We ran DFT-r2SCAN on MnS$_{2}$Se$_{2}$TiV [Cm, #8] and found that its EFG V$_{zz}$ (Mn) is -1.93 ×10²¹ V/m², its asymmetry parameter η of the Mn EFG tensor is 0.13, its magnitude of the Mn quadrupole coupling constant is 15.4 MHz, its highest NQR transition frequency for Mn is 4.60 MHz, its EFG V$_{zz}$ (Ti) is -2.58 ×10²¹ V/m² and its asymmetry parameter η of the Ti EFG tensor is 0.08.
When Au$_{3}$Na$_{2}$P$_{2}$Rb [R-3m, #166] is calculated with DFT-r2SCAN, the EFG V$_{zz}$ (Rb) is -2.82 ×10²¹ V/m², the asymmetry parameter η of the Rb EFG tensor is 0.00, the magnitude of the Rb quadrupole coupling constant is 9.09 MHz, the highest NQR transition frequency for Rb is 4.55 MHz, the EFG V$_{zz}$ (Na) is -0.29 ×10²¹ V/m² and the asymmetry parameter η of the Na EFG tensor is 0.00.
When Pt$_{3}$Sr$_{3}$Zn$_{2}$ [Cmcm, #63] is calculated with DFT-r2SCAN, the EFG V$_{zz}$ (Zn) is 2.59 ×10²¹ V/m², the asymmetry parameter η of the Zn EFG tensor is 0.68, the magnitude of the Zn quadrupole coupling constant is 7.64 MHz and the highest NQR transition frequency for Zn is 2.13 MHz.
When F$_{6}$PdTl$_{2}$Zn [P4/mmm, #123] is calculated with DFT-r2SCAN, the EFG V$_{zz}$ (Tl) is -0.45 ×10²¹ V/m², the asymmetry parameter η of the Tl EFG tensor is 0.00, the EFG V$_{zz}$ (Zn) is -3.55 ×10²¹ V/m², the asymmetry parameter η of the Zn EFG tensor is 0.00, the magnitude of the Zn quadrupole coupling constant is 10.5 MHz and the highest NQR transition frequency for Zn is 3.14 MHz.
When C$_{4}$O$_{12}$RbZn$_{3}$ [R32, #155] is calculated with DFT-r2SCAN, the EFG V$_{zz}$ (Rb) is -7.40 ×10²¹ V/m², the asymmetry parameter η of the Rb EFG tensor is 0.00, the magnitude of the Rb quadrupole coupling constant is 23.9 MHz, the highest NQR transition frequency for Rb is 11.9 MHz, the EFG V$_{zz}$ (Zn) is 2.53 ×10²¹ V/m² and the asymmetry parameter η of the Zn EFG tensor is 0.36.
We ran r2SCAN+U+rVV10 on Br$_{4}$CuFe [I-4, #82] and found that its EFG V$_{zz}$ (Br) is -19.9 ×10²¹ V/m², its asymmetry parameter η of the Br EFG tensor is 0.95, its magnitude of the Br quadrupole coupling constant is 148 MHz and its highest NQR transition frequency for Br is 84.5 MHz.
We ran DFT-r2SCAN on CoSi$_{3}$Y [Cmmm, #65] and found that its EFG V$_{zz}$ (Y) is 3.27 ×10²¹ V/m², its asymmetry parameter η of the Y EFG tensor is 0.35, its EFG V$_{zz}$ (Co) is -4.11 ×10²¹ V/m², its asymmetry parameter η of the Co EFG tensor is 0.19, its magnitude of the Co quadrupole coupling constant is 41.8 MHz and its highest NQR transition frequency for Co is 8.92 MHz.
We ran r2SCAN+U+rVV10 on Br$_{8}$V$_{3}$ [R-3m, #166] and found that its EFG V$_{zz}$ (V) is -3.13 ×10²¹ V/m², its asymmetry parameter η of the V EFG tensor is 0.01, its magnitude of the V quadrupole coupling constant is 3.94 MHz and its highest NQR transition frequency for V is 0.843 MHz.
When Be$_{2}$F$_{8}$SrTl$_{2}$ [C2, #5] is calculated with r2SCAN+rVV10, the EFG V$_{zz}$ (Tl) is -4.33 ×10²¹ V/m², the asymmetry parameter η of the Tl EFG tensor is 0.90, the EFG V$_{zz}$ (Sr) is -6.99 ×10²¹ V/m², the asymmetry parameter η of the Sr EFG tensor is 0.50, the magnitude of the Sr quadrupole coupling constant is 51.5 MHz and the highest NQR transition frequency for Sr is 8.41 MHz.
We ran r2SCAN+rVV10 on ErS$_{2}$Tl [R-3m, #166] and found that its EFG V$_{zz}$ (Tl) is -8.06 ×10²¹ V/m², its asymmetry parameter η of the Tl EFG tensor is 0.00, its EFG V$_{zz}$ (S) is 1.15 ×10²¹ V/m², its asymmetry parameter η of the S EFG tensor is 0.00, its magnitude of the S quadrupole coupling constant is 1.93 MHz and its highest NQR transition frequency for S is 0.963 MHz.
We ran DFT-r2SCAN on B$_{2}$Ca$_{2}$Rh$_{5}$Si [P4/mbm, #127] and found that its EFG V$_{zz}$ (B) is -0.09 ×10²¹ V/m², its asymmetry parameter η of the B EFG tensor is 0.15, its magnitude of the B quadrupole coupling constant is 0.089 MHz and its highest NQR transition frequency for B is 0.045 MHz.
When AlNiRuY$_{2}$ [Imm2, #44] is calculated with DFT-r2SCAN, the EFG V$_{zz}$ (Y) is -6.39 ×10²¹ V/m², the asymmetry parameter η of the Y EFG tensor is 0.71, the EFG V$_{zz}$ (Ni) is -6.26 ×10²¹ V/m², the asymmetry parameter η of the Ni EFG tensor is 0.76, the magnitude of the Ni quadrupole coupling constant is 24.5 MHz and the highest NQR transition frequency for Ni is 13.4 MHz.